First-principles data

[GW (G₀W₀@r2SCAN)] Pb2Nb2O7 (lead niobium oxide) (space group C2/m), constrained to the Sn2Nb2O7 lattice (remark: doubtful: the step to a band edge, which was taken from another method's bands, may not hold here): calculated band gap = 4.11 eV
[RS-DDH] K4SeTe (space group R-3m): calculated band gap = 3.80 eV